Simulation summary

When the reaction [C2H5S2]* + HfCl4 → Cl* + [C2H5S2]HfCl3 at a full inhibitor layer of 1,2-ethanedithiol (bound by ethanedithiol + OH* → C2H5S2* + H2O; 3.3 per nm²) on a-HfO2 with an OH site density of 6.7 sites/nm² (1.19 nm² periodic slab, gas held at 10 Pa) is calculated with transition-state theory on rev-vdW-DF2//r2SCAN+rVV10 (remark: not checked against measurements; an unconfirmed saddle; one patch of a glass that a learned potential made; with estimated vibrations), the Arrhenius activation energy for reaction from the adsorbed state (250 °C) is 0.56 eV, the log10(k/s⁻¹) from the adsorbed state at 250 °C is 7.7, the log10 of the rate constant of the reverse reaction in s⁻¹ at 250 °C is 7.4 and the log10 of the reaction probability per surface collision at 250 °C is -1.1.

When the reaction Ru(C5H5)(CO)2* + H2 → RuH(CO)2* + CpH on β-Si3N4(0001) with 6.0 OH and 6.0 NH per nm², carrying the product of O-H* + RuCpEt(CO)2 → O-Ru(C5H5)(CO)2* + C2H6 (1.50 nm² cell, gas at 10 Pa) is calculated with transition-state theory on ωB97M-V//r2SCAN+rVV10 (remark: not checked against measurements; a lower path may exist; the slab has a lower form; with estimated vibrations), the lg(r_net / s⁻¹) per site, competing pathways excluded, T = 150 °C is -22.1, the lg(r_net / s⁻¹) per site, competing pathways excluded, T = 250 °C is -17.2, the lg(r_net / s⁻¹) per site, competing pathways excluded, T = 350 °C is -13.8 and the lg(r_net / s⁻¹) per site, competing pathways excluded, T = 450 °C is -11.4.

When (1-ethyl-1,4-cyclohexadiene)(ethylbenzene)ruthenium adsorbed on dried amorphous SiO2, with strained, exposed Si and 1.4 free OH per nm² (1.45 nm² cell) is calculated with rev-vdW-DF2//r2SCAN+rVV10 (remark: not checked against measurements; a lower, reacted state exists; one patch of a glass that a learned potential made; the slab has a lower form), the E_ads of the molecule (negative = bound) is -0.87 eV.

When the reaction [C4H7O2]* + MoO2Cl2 → Cl* + [C4H7O2]MoO2Cl* at a full inhibitor layer of butanoic acid (bound by nPrCOOH → C4H7O2* + ½ H2; 5.6 per nm²) on bare TiN(100) (1.78 nm² cell) is calculated with r2SCAN+rVV10 (remark: not checked against measurements; from a constrained structure, not a true saddle; the constraint may raise the top), the transition-state energy referenced to the reactants at infinite separation is 0.97 eV.